Computed values

Crystal & Symmetry & System & Functional & Remark & VBM depth below vacuum [eV] \\
\hline
HfSn4S9Se & - & two-dimensional crystal & MVS & - & 6.9 \\
LaAs2 & P21/c & (001) surface, 15.2 Å film & HSE & - & 3.8 \\
Sn2PtS4Se2 & - & two-dimensional crystal & HSE12 & doubtful & 6.8 \\
ordered Mg0.5Zn0.5O & - & (001)-oriented film, ~12 Å thick ({110} of the parent cubic lattice) & HSE06@PBE & - & 7.2 \\
TlHfS2F (010) surface & P2_1/m, #11 & film 3.6 angstroms in thickness & HSE & - & 6.6 \\
Ba2ZnBi2 & Cmc21 & (100) surface, 7.3 Å film & GGA-PBEsol & - & 3.4 \\
KScSe2 & - & (11-20)-oriented film, about 14 Å thick, orientation given in the ordered crystal's axes, with cesium in place of the outermost potassium & TASK & - & 3.6 \\
Na2InGaSe4 & I-4 & (100) surface, 6.7 Å film & optB88-vdW & - & 5.5 \\